Calculated properties

According to r²SCAN, La2Ni2In (P4/mbm) has a hyperbolic bandwidth of 0.00 eV and an average interband contribution to Im(ε) in the 800–2500 nm range of 41.

According to r²SCAN, YPt2In7 (I4/mmm) has a hyperbolic bandwidth of 0.00 eV and an average interband contribution to Im(ε) in the 800–2500 nm range of 35.